{"formula": "Si on Hf's site near the interface of amorphous HfO2 on amorphous InGaZn4O7", "case": "5.4 Å into the amorphous HfO2 from interface 1, at a site bonded to 7 O", "xc": "r2SCAN", "remark": "one site in one model; shallow levels aren't counted", "only stable charge state within the gap of amorphous InGaZn4O7 [e]": 0.00}
{"formula": "hydroxylated monoclinic HfO2(-111), with 2.3 terminal OH and 2.3 bridging OH per nm²", "case": "Cl atom (bonded to W; accepting an H bond from O; one of 2 alike) of intact adsorbed WCl6, coverage 0.76 per nm²", "xc": "HSE06 ΔSCF on r²SCAN+rVV10 geometries", "remark": "not checked against measurements; at best metastable, as a reacted form is lower; a bond of the surface opens; less sure, as electrons probably drifted into a level that the hole pulls down", "Cl 2p3/2 binding energy minus that of Cl bonded to W in gaseous WCl6 [eV]": -1.50}
{"formula": "4H-SiC", "sg": "P6_3mc", "case": "defect pair of a Cl dopant on a C site and a vanadium dopant on a Si site, 4H polytype, charge +1, spin 3/2, on the quasi-cubic site of C and the quasi-cubic site of Si, about Cs symmetry, nucleus: Si with 4 C at 1.85 to 1.93 Å, 2.69 Å from the atom with the most spin", "xc": "r²SCAN on HSE06 geometries", "remark": "the isotropic part lacks core polarization", "²⁹Si isotropic hyperfine coupling constant [MHz]": -11.4, "b(²⁹Si) (A∥ = a + 2b) [MHz]": -0.50}
{"formula": "reaction Cu(P(CH3)3)(acac)* + H* → Cu(P(CH3)3)* + Hacac* on Al/Cu-terminated θ-CuAl2(101)", "case": "Hacac: acetylacetone (enol), acac: acetylacetonate", "xc": "harmonic transition-state theory on optB88-vdW//rev-vdW-DF2", "remark": "the same calculation in rev-vdW-DF2 missed its lab check on barriers; only an estimate, as no saddle converged", "log10 of the forward rate coefficient in s⁻¹ per surface site at 200 °C, for unit coverages of the reactants": 4.0, "log10 of the forward rate coefficient in s⁻¹ per surface site at 300 °C, for unit coverages of the reactants": 5.6, "log10 of the forward rate coefficient in s⁻¹ per surface site at 400 °C, for unit coverages of the reactants": 6.6, "log10 of the backward rate constant in site⁻¹ s⁻¹ at 300 °C and unit coverages": 6.5}
{"formula": "a-InZnO (In:Zn = 1:2)", "case": "O atom (bonded to 2 In and 1 Zn at 2.03 to 2.13 Å), defect-free, quenched sample 6", "xc": "r²SCAN with semicore states", "remark": "such values missed their lab check; a learned potential made the glass", "C_Q(¹⁷O) [MHz]": -4.04}
{"formula": "β-Si3N4(0001) surface terminated with 6.0 NH2 and 6.0 NH per nm²", "case": "band of the bend of NH bonded to two Si (mixed with the antisymmetric Si-N stretch of NH bonded to two Si; the lower in wavenumber of 2 such; one mode per cell) at the reacting site after the step Ru(dmbd)(CO)3 → Ru(dmbd)(CO)2* + CO (dmbd = 2,3-dimethylbutadiene), 1.5 nm² cell", "xc": "r²SCAN+rVV10", "remark": "not checked against measurements; the product may have lower forms", "out-of-plane IR intensity per cell [km/mol]": 13}
{"formula": "CaTiO3 perovskite (2 Bi_Ca + 1 Ca vacancy per 8 f.u.)", "case": "lowest arrangement found, stress-free, space group Pm, pseudocubic axes a ≤ b ≤ c, single domain at 0 K and fixed strain", "xc": "PBEsol", "remark": "the same calculation in r2SCAN+rVV10 missed its lab check; the perovskite cell's tilts and polarity may come from its cation order; the cell is polar, so this may be a frozen ferroelectric's response; r2SCAN+rVV10 overestimates undoped CaTiO3's permittivity", "⟨εs⟩": 202, "a-axis static dielectric constant": 223, "static κ along the b axis": 276, "static permittivity parallel to the c axis": 106}
{"formula": "Co on the Ru sublattice at the Σ7 (321)[-111] symmetric tilt GB of CsCl-ordered RuAl", "case": "substituting for Ru 2.1 Å from the boundary plane, one solute atom per 1.00 nm²", "xc": "r2SCAN", "remark": "not checked against measurements", "E_seg vs. substitutional solute in bulk RuAl (E_seg < 0: segregation favored) [eV]": -0.25}
{"formula": "amorphous indium gallium zinc oxide with an atomic ratio of In:Ga:Zn = 4:1:1", "case": "Zn atom (bonded to 5 O at 1.96 to 2.35 Å), defect-free, quenched sample 5", "xc": "r²SCAN with semicore states", "remark": "such values missed their lab check; a learned potential made the glass", "C_Q (e²qQ/h) of ⁶⁷Zn [MHz]": 11.3}
{"formula": "surface-hydroxylated m-ZrO2(-111) (4.5 OH_br/nm²)", "case": "surface Zr atom (bonded to 6 O, and to N of the adsorbate; 1.2 Å below the adsorbate-free surface's top heavy atom) beside the adsorbed product of the step O-Zr(C5H5)(NMe2)2* → O-Zr(C5H5)(NMeCH2)* + HNMe2 (earlier: ZrCp(NMe2)3 binds at O-H and loses NMe2 as HNMe2), coverage 0.75 per nm²", "xc": "r²SCAN on r²SCAN+rVV10 geometries", "remark": "the product may have lower forms; less sure, as electrons probably drifted into a level that the hole pulls down", "Zr Bader charge (core-hole state, incl. hole charge) [e]": 2.64}
{"formula": "clean Ir(111)", "case": "C atom (bonded to 3 H and O; one of 4 alike) of intact adsorbed Ti(OMe)4, coverage 0.98 per nm²", "xc": "RPBE ΔSCF on r²SCAN+rVV10 geometries", "remark": "its lab check passed, but had no case like this", "C 1s core-level binding energy relative to EF (calibrated against one experimental peak) [eV]": 285.97}
{"formula": "β-Ga2O3", "sg": "C2/m", "case": "K on Ga's site, on the Ga site with 6 O neighbours at a mean 2.00 Å, net spin 0 μB at charge 0 and 1 μB at charge -1", "xc": "HSE06", "remark": "a lower electronic state was found; one charge is never the lowest (negative U); the host also self-traps holes; such barriers missed their lab check, and real ones can be far lower", "classical barrier for hole capture at charge state -1 (configuration-coordinate diagram) [eV]": 0.38}
{"formula": "B1-phase AlN with Mg occupying 12.5% and Zr occupying 12.5% of cation sites", "case": "stress-free, one quasi-random Al36Mg6Zr6N48 cell", "xc": "PBEsol", "remark": "the same calculation in r2SCAN+rVV10 missed its lab check", "ΔE relative to wurtzite [meV per formula unit]": 147.0}
{"formula": "zincblende SiGe", "sg": "F-43m", "case": "Zn_Si defect, an ordered alloy, charge -1, spin 1/2, about Cs symmetry, nucleus: Ge with 4 Si at 2.40 to 2.41 Å, 3.89 Å from the atom with the most spin", "xc": "r²SCAN on HSE06 geometries", "remark": "probably depends on the cell's size; the isotropic part lacks core polarization", "a_iso(⁷³Ge) [MHz]": -4.32, "⁷³Ge axial hyperfine parameter b (defined by A∥ = a + 2b) [MHz]": -1.80}
{"formula": "aqueous oxidation of the Ge-Ge bond of Ge(OGeH3)2(GeH3)-GeH3 (a cluster model of germanium under its native oxide) by HO2⁻", "case": "3 further explicit waters, etchant at 1 mol/L, multistep oxidation", "xc": "LC-ωPBE-D3(BJ)/SMD//B3LYP-D4", "remark": "this method missed its lab check; ωB97M-V's barriers for Ge and SiGe are far above those from measured etch rates", "effective activation Gibbs energy at 25 °C (maximum rise above the lowest preceding minimum, reactants included) [kJ/mol]": 100.6, "log10 of the pseudo-first-order Eyring rate constant per bond in s⁻¹ at 25 °C and 1 mol/L etchant": -4.8}
{"formula": "hydroxylated α-Al2O3(0001) with 5.1 terminal and 5.1 bridging OH per nm²", "case": "reaction O-H* + AlCl3 → O-AlCl2* + HCl (first ligand exchange), 1.37 nm² cell", "xc": "RPBE//r²SCAN+rVV10", "remark": "not checked against measurements; includes a rearrangement of the surface; other bonds change too", "binding energy of the reactant to the surface (negative if bound) [eV]": -0.43}
{"formula": "GaN", "case": "B_Ga–Li_i pair, charge +1, Cs symmetry, local vibrational mode: the 3rd highest of 9, in a phonon gap", "xc": "r2SCAN", "fractional contribution to the kinetic energy of the mode from one nitrogen atom located 1.69 Å from the defect boron": 0.23, "fractional contribution to the kinetic energy of the mode from one nitrogen atom located 1.67 Å from the defect boron": 0.20, "fractional contribution to the kinetic energy of the mode from one nitrogen atom located 1.58 Å from the defect boron": 0.19, "kinetic energy distribution (KED) fraction for the B atom in the defect": 0.10, "kinetic energy distribution (KED) fraction for the Li atom in the defect": 0.04, "fractional contribution to the kinetic energy of the mode from one nitrogen atom located 1.79 Å from the defect boron": 0.02}
{"formula": "CH3CH2I* → C2H5* + I* on ethylbenzene-precovered Mo(110) (1.7 molecules/nm²)", "case": "1.75 nm² cell, PhEt: ethylbenzene", "xc": "rev-vdW-DF2", "remark": "this method missed its lab check on clean surfaces' barriers; a structure isn't fully relaxed; the search may have missed a lower arrangement of the layer; the clean surface's cell may differ in width", "coverage-induced shift of the transition-state energy from its clean-surface value, both relative to the gas phase [eV]": 0.18}
{"formula": "non-crystalline As2Se3", "case": "reaction As-As + HF → As-F + H-As of one molecule with one As-As bond, at one 2.57 Å bond picked for a low transition state, with the attacked As bonded to 2 Se and 1 As, and the leaving As to 2 Se and 1 As at angles of 93° and 104° to the bond, in the product", "xc": "r²SCAN+rVV10", "remark": "a learned potential made the glass", "separation between the attacked As and the departing As [Å]": 4.05, "As(attacked)–F(molecule) distance [Å]": 1.81, "distance of the transferred hydrogen atom from the molecule's fluorine atom [Å]": 4.41, "r(leaving As···transferred H) [Å]": 1.54}
{"formula": "bare TiN (100) substrate", "case": "surface Ti atom (bonded to 5 N, and to C of the adsorbate; 0.1 Å above the adsorbate-free surface's top heavy atom; one of 2 alike) beside the adsorbed product of the step AlMe2* → AlMe* + Me* (earlier: AlMe3 monomer dissociates at its bond to Me), coverage 0.86 per nm²", "xc": "r²SCAN on r²SCAN+rVV10 geometries", "remark": "the program warned about the relaxation's electronic state; the product may have lower forms", "Bader effective charge of titanium in the ground state [e]": 1.93, "Ti Bader charge (core-hole state, incl. hole charge) [e]": 1.55}
{"formula": "amorphous In-Zn oxide (In:Zn = 5:1)", "case": "O atom (bonded to 4 In; 2.45 Å from the defect) at an O vacancy (charge +2; the missing O was bonded to 3 In and 1 Zn; nearest metals Zn at 2.1 Å, In at 2.4 Å, In at 2.5 Å, In at 2.6 Å and In at 3.1 Å)", "xc": "r2SCAN", "remark": "not checked against measurements; a learned potential made the glass; without the cell's charged background, about 0.2 eV higher per unit of positive charge; with the core hole its sign may differ", "O 1s binding energy shift in the initial-state approximation, relative to the O mean in the pristine film [eV]": 0.66, "initial-state O 1s core-level shift (CLS) from the same atom's binding energy in the pristine structure [eV]": 0.48}
{"formula": "the reaction 5 Ti(C6H6)2(g) + 3 SiH3N(CH3)2(g) → Ti5Si3(s) + 10 C6H6(g) + 3 CH3NCH2(g) + 6 H2(g)", "xc": "rev-vdW-DF2", "remark": "this method missed its lab check, putting depositions too far uphill", "electronic energy change of the reaction, ΔE [eV]": -1.78, "ΔrG at 200 °C, pi = 1 bar for every gas [eV]": -9.09, "ΔrG at 300 °C, pi = 1 bar for every gas [eV]": -10.48, "ΔrG at 400 °C, pi = 1 bar for every gas [eV]": -11.87}
{"formula": "quartz (SiO2)", "sg": "P3_221", "case": "Mg_Si–S_O pair, charge -1, spin 1/2, about C1 symmetry, nucleus: Mg with 3 O at 1.83 to 1.89 Å and 1 S at 2.53 Å, part of the defect, 2.53 Å from the atom with the most spin", "xc": "DD-PBE0 on HSE06 geometries", "remark": "the isotropic part lacks core polarization", "²⁵Mg Fermi contact term a_iso [MHz]": 1.23, "axial component b of the ²⁵Mg hyperfine tensor (A∥ = A_iso + 2b) [MHz]": -0.12}
{"formula": "MgF2", "sg": "P42/mnm", "case": "rutile-type structure, in tension along [001], other stresses relaxed", "xc": "r2SCAN", "remark": "past the first instability in r2SCAN", "stored elastic energy at 20% elongation [meV/atom]": 164.5, "stored elastic energy at 22.5% elongation [meV/atom]": 198.5, "stored elastic energy at 25% elongation [meV/atom]": 233.7, "stored elastic energy at 27.5% elongation [meV/atom]": 269.6, "stored elastic energy at 30% elongation [meV/atom]": 305.8, "stored elastic energy at 32.5% elongation [meV/atom]": 342.0}
{"formula": "amorphous In2O3 (a-In2O3)", "case": "O atom (bonded to 3 In; 3.04 Å from the defect) at interstitial H (charge -1; as H on metal; nearest metals In at 1.7 Å, In at 2.2 Å, In at 2.6 Å, In at 2.8 Å and In at 2.9 Å)", "xc": "r2SCAN", "remark": "not checked against measurements; a learned potential made the glass; usually not the lowest form at this charge; without the cell's charged background, about 0.2 eV higher per unit of positive charge; with the core hole its sign may differ", "O 1s binding energy shift in the initial-state approximation, relative to the O mean in the pristine film [eV]": 0.07, "initial-state O 1s core-level shift (CLS) from the same atom's binding energy in the pristine structure [eV]": -0.15}
{"formula": "the aqueous oxidation of the Si-Si bond of SiF-Si at a corner of a ten-atom cage cut from silicon and capped with H, as on a (111) face (a cluster model of silicon) by H2O2 with NH3", "case": "3 further explicit waters, etchant at 1 mol/L, its parts already together, multistep oxidation", "xc": "ωB97M-V/C-PCM//B3LYP-D4", "remark": "this method missed its lab check; the change with temperature is unreliable", "lg(k/s⁻¹) per bond from Eyring theory at 80 °C and c(preassociated etchant) = 1 mol/L": 4.0}
{"formula": "O vacancy with added N near the interface of amorphous SiO2 on β-Ga2O3(-201)", "case": "1.0 Å into the β-Ga2O3 from interface 1", "xc": "r2SCAN", "remark": "one site in one model; not checked against measurements", "energy released on binding a free N atom, with the defect in charge state 0 both before and after [eV]": 6.06, "binding energy (positive if bound) relative to a free N atom (Fermi level at mid-gap of β-Ga2O3) [eV]": 4.14, "binding energy (positive if bound) relative to a free N atom (Fermi level at the CBM of β-Ga2O3) [eV]": 8.20}
{"formula": "GaAs", "case": "Ga_As–N_As pair, charge 0, spin 1, about Cs symmetry, nucleus: As with 4 Ga at 2.45 to 2.47 Å, 4.02 Å from the atom with the most spin, mean of 2 alike, the lower in isotropic coupling's size of 2 such", "xc": "HSE06", "remark": "the ground state is unsure", "CQ(⁷⁵As) [MHz]": 8.34, "EFG asymmetry (Vxx − Vyy)/Vzz": 0.77, "N↑ − N↓ in the atom's Voronoi cell [electrons]": 0.041, "net s-electron spin within the atom's projector augmented-wave sphere [electrons]": 0.003, "PAW-sphere p spin population of the atom [electrons]": 0.022}
{"formula": "(2×1) phase of Cl-covered Ge(001)", "case": "reaction P(SiH3)3(g) + Cl* → P(SiH3)2* + SiH3Cl(g) (exchange with a surface group; the two bonds swap partners) at a surface Ge atom, 2.56 nm² cell", "xc": "transition-state theory on RPBE//r²SCAN+rVV10", "remark": "not checked against measurements", "decadic logarithm of the rate per available site in 1/s, from the gas phase over the barrier, at 1 Torr and 300 °C": -23.5, "decadic logarithm of the rate per available site in 1/s, from the gas phase over the barrier, at 1 Torr and 400 °C": -20.2, "decadic logarithm of the rate per available site in 1/s, from the gas phase over the barrier, at 1 Torr and 500 °C": -17.7}
{"formula": "perovskite BaTiO3 with 4 K for Ba and 4 Nb for Ti in 8 formula units", "case": "one quasi-random cell, stress-free, space group Cc, pseudocubic axes a ≤ b ≤ c, single domain at 0 K and fixed strain", "xc": "LDA", "remark": "the same calculation in r2SCAN+rVV10 missed its lab check; the cell is polar, so this may be a frozen ferroelectric's response", "⟨εs⟩": 114, "a-axis static dielectric constant": 147, "static κ along the b axis": 96.8, "static permittivity parallel to the c axis": 96.8}
{"formula": "clean Si(111)-2×2 with adatoms", "case": "band of the antisymmetric C-H stretch of CH3 bonded to Si (2 modes per cell) at the reacting site after the step SiH3CH3(g) → SiH2CH3* + H* (at an adatom and the nearest rest atom (bare Si and bare Si)), 1.5 nm² cell", "xc": "r²SCAN+rVV10", "remark": "not checked against measurements; the product may have lower forms", "out-of-plane IR intensity per cell [km/mol]": 1.4}
{"formula": "amorphous Ga-Zn oxide (Ga:Zn = 1:1)", "case": "Ga atom (bonded to 4 O; 3.25 Å from the defect) at an O vacancy (charge 0; the missing O was bonded to 2 Ga and 1 Zn; nearest metals Ga at 1.2 Å, Ga at 1.6 Å, Zn at 2.1 Å, Zn at 2.8 Å and Ga at 3.2 Å)", "xc": "r2SCAN", "remark": "such values missed their lab check; a learned potential made the glass", "⁷¹Ga quadrupolar coupling constant C_Q [MHz]": 15.5, "electric-field-gradient (EFG) asymmetry η": 0.88}